Calculated properties

aqueous reaction Ge(OH)₃-NH₂ + F⁻ (Ge–N cleavage, cluster model of an oxidized Ge nitride surface), 3 additional explicit water molecules, 1 M etchant, associative mechanism by PBE0-D3(BJ)/SMD//B3LYP-D4 (remark: this method missed its lab check) => G_rel of the reactant complex (RC) at 25 °C, with the infinitely separated reactants set to zero 13.2 kJ mol⁻¹, activation free energy from the separated reactants to the first transition state (Ge–F bond formation) at 25 °C 30.7 kJ mol⁻¹, free energy of intermediate 1 (adduct) at 25 °C with respect to the separated reactants 17.8 kJ mol⁻¹, free energy of the hydrogen-transfer transition state TS2 with respect to the isolated reactants at 25 °C 32.6 kJ mol⁻¹, relative free energy at 25 °C of the adduct formed as the second intermediate, with the sum of the isolated reactants set to zero 27.9 kJ mol⁻¹, ΔG(separated reactants → H-transfer TS3) at 25 °C 27.8 kJ mol⁻¹
an extra Mg atom in hydrogenated amorphous silicon carbonitride (SiCN:H) with 39% H, charge 0, mean over cells' lowest sites by r2SCAN (remark: the glass is a bond-switching model) => Bader effective charge of Mg, positive for electron loss 1.67 e, total magnetic moment 0 Bohr magnetons
amorphous SiO₂ film surface with an areal OH density of 4.1/nm², reaction O-H* + Mo(cht)(CO)3 → O-Mo(CO)3(cht·H)* (Mo(cht)(CO)3 = tricarbonyl(cycloheptatriene)molybdenum) at a full inhibitor layer of acetic acid (bound by AcOH + OH* → C2H3O2* + H2O; 3.4 per nm²), less one molecule per cell,, 1.45 nm² of surface per supercell by ωB97M-V//r2SCAN+rVV10 (remark: not checked against measurements; one patch of a glass that a learned potential made; the slab has a lower form) => apparent barrier (transition state vs. separated reactants) 0.65 eV, ΔE‡ (from the adsorbed state) 1.49 eV, E_TS(inhibited) − E_TS(uninhibited), each at its best site 0.62 eV, reaction energy from the separated reactants to the adsorbed products -0.52 eV
a-GaZnO (Ga:Zn = 5:1), O atom (neighbours Ga at 1.90 Å (which has 4 O), Ga at 1.92 Å (4 O), Zn at 2.01 Å (4 O); 2.64 Å from the defect) at an O vacancy (charge +1; the missing O was bonded to 3 Ga; nearest metals Ga at 1.7 Å, Ga at 1.7 Å, Ga at 1.9 Å, Ga at 3.2 Å and Zn at 3.3 Å) by LAK on r2SCAN geometries (remark: not checked against measurements; a learned potential made the glass; this form is never the stable one in HSE06) => one-third of the trace of the ¹⁷O hyperfine tensor -183 MHz, smallest-magnitude ¹⁷O A-tensor principal component -167 MHz, intermediate-magnitude principal value of the ¹⁷O hyperfine tensor -168 MHz, largest-magnitude principal component of the oxygen-17 hyperfine interaction -213 MHz